Q: What does r²SCAN-D4//ωB97X-D3(BJ) give for the gas-phase ligand exchange RhCl3 + GeH4 → RhHCl2 + GeH3Cl (remark: not checked against measurements; a ground state's spin is unsure)?
A: The H(TS) − H(separated reactants) at 298 K on the triplet (S = 1) surface is -67.9 kJ/mol.

Task: estimate the rev-vdW-DF2 result for an ordered monolayer of the phosphonic acid C8H19O3P (R-PO(OH)2 → RPO3* + H2, R = octyl) on bare Al(111) (3.63 molecules per nm², 1 per cell) (remark: not checked against measurements; a thicker slab binds a little more weakly).
Answer: reaction energy per molecule relative to the uncoated surface and gas-phase molecules (negative = favorable) -3.77 eV and reaction energy per unit area relative to the uncoated surface and gas-phase molecules (negative = favorable) -13.7 eV/nm²

Q: What does PBEsol give for the Mg_i defect in c-BN (charge state q = 0) (remark: from a small supercell, whose images affect the defect strongly)?
A: The distance between Mg and its 2nd closest neighboring B atom is 1.89 angstrom, the Mg–B stretching force constant for the 2nd nearest B atom is 17.4 eV/Å², the magnesium–boron separation for the 3rd to 4th closest neighbouring boron atoms is 1.93 angstrom, the k_stretch(Mg–B) for the 3rd–4th nearest B is 15.2 eV/Å², the 4th to 5th shortest Mg–N interatomic distance is 1.98 angstrom and the Mg–N stretching force constant for the 4th to 5th nearest N atoms is 7.0 eV/Å².

Task: estimate the r²SCAN+rVV10 result for Sr adatom on a free-standing GaS monolayer containing a single top-layer S vacancy (transition state for permeation through the layer).
Answer: out-of-plane position relative to the sheet center plane 0.28 angstrom, q_Bader(Sr) 1.42 e, Hirshfeld spin moment of Sr 0.00 Bohr magnetons, total magnetic moment 0.0 Bohr magnetons, minimum Sr–Ga separation 2.79 angstrom and minimum Sr–S separation 2.89 angstrom

Q: What does r2SCAN give for an O atom (bonded to 4 In; 2.56 Å from the defect) at an O vacancy (charge +2; the missing O was bonded to 4 In; nearest metals In at 2.2 Å, In at 2.4 Å, In at 2.6 Å, Ga at 2.7 Å and In at 2.8 Å) in amorphous indium gallium zinc oxide with an atomic ratio of In:Ga:Zn = 2:3:1 (remark: such values missed their lab check; a learned potential made the glass)?
A: The ¹⁷O quadrupole coupling constant (C_Q) is -2.69 MHz and the EFG asymmetry parameter η is 0.74.

Q: What does r²SCAN on HSE06 geometries give for the Cr_Ti defect in anatase (TiO2) (charge +2, spin 1, about Cs symmetry, nucleus: O with 1 Cr at 1.62 Å and 2 Ti at 2.18 to 2.30 Å, 1.62 Å from the atom with the most spin) (remark: a lower, rearranged state exists; the ground state is unsure; in a test radical the isotropic part was over 25% off the all-electron value)?
A: The isotropic hyperfine parameter a for ¹⁷O is 8.43 MHz and the ¹⁷O dipolar hyperfine coupling T (A∥ = a_iso + 2T) is 3.52 MHz.

Task: estimate the HSE06 on r²SCAN geometries result for Zn on Al's site at the Al core of the 30° Shockley partial in AlAs (space group F-43m) (Burgers vector 1/6⟨112⟩, line along ⟨110⟩, glide plane (111), core structure: glide set, with its core atoms paired along the line, one defect per 16.1 Å of line) (remark: the same calculation in r2SCAN missed its lab check in Si; includes the potential of a charged line, which depends on the cell).
Answer: defect–dislocation binding energy at E_F = E_V + 0.86 eV, positive for attraction 1.18 eV and defect–dislocation binding energy at E_F = E_V + 1.83 eV, positive for attraction -0.01 eV

Task: estimate the r2SCAN result for an O vacancy with added H near the interface of orthorhombic Hf0.5Zr0.5O2(100) on amorphous Al2O3 (0.7 Å into the amorphous Al2O3 from interface 1) (remark: one site in one model; shallow levels aren't counted; the passivant doesn't stay bonded at the defect; its depth differs with its charge).
Answer: stable charge state with the Fermi level at the VBM of orthorhombic Hf0.5Zr0.5O2 3 e and favored charge state at E_F = E_C of orthorhombic Hf0.5Zr0.5O2 1 e

Q: What does PBEsol on r²SCAN geometries give for an In atom dissolved interstitially in amorphous Zr2Al2O7 (charge q = +2, E_F − E_VBM = E_g/2, mean of the per-cell minimum-energy sites) (remark: not checked against measurements; a learned potential made the glass)?
A: The heat of solution relative to bulk In is 1.28 eV and the solution energy with a gas-phase In atom as reference is -1.44 eV.

Q: What does B2GP-PLYP-D3(BJ)//ωB97X-D3(BJ) give for gaseous GaCl2(hfac) (name: dichloro(hexafluoroacetylacetonato)gallium) (remark: not checked against measurements)?
A: The ionization energy without geometry relaxation is 10.88 eV, the IE_ad is 10.25 eV, the vertical electron affinity (VEA) is 2.06 eV, the adiabatic electron affinity is 2.68 eV and the negative-ion vertical detachment energy is 3.17 eV.

Task: estimate the HSE06 result for Y on Zr's site next to interstitial H in HfZrO4 (space group Pc) (net spin 1 μB at charge -1 and 0 μB at charge -2, in a metastable form at charge -1) (remark: one charge is never the lowest (negative U); the host also self-traps holes; such barriers missed their lab check, and real ones can be far lower).
Answer: ΔE_b for hole capture, q = -2 (classical, from potential energy curves along the configuration coordinate) 0.13 eV and Marcus activation energy for hole capture by the defect in charge state -2 0.01 eV

Task: estimate the PBEsol result for the band of the antisymmetric C-H stretch of CH3 bonded to Si (2 modes per cell) at the reacting site after the step SiH3CH3(g) → SiH3* + CH3* (at two bonded surface atoms (bare Si and bare Si)) on (110)-oriented silicon with hydrogen surface termination outside the reaction site (supercell cross-section 1.3 nm²) (remark: not checked against measurements; the product may have lower forms).
Answer: IR band intensity per simulation cell (electric field along the surface normal) 0.0 km/mol